[PBEsol on r²SCAN+rVV10 geometries] a free-standing (001) film of 4 cation layers cut from polar orthorhombic (Pca21) Hf0.5Zr0.5O2, polar axis c, Hf and Zr in alternate planes, 1×2 cell, with 1 × (O²⁻ added on the positive face and O²⁻ taken off on the negative face) per 53 Å² cell (remark: not checked against measurements; it may have no barrier to the lower form; only metastable): vacuum level difference between the polar faces (positive minus negative) = -0.24 eV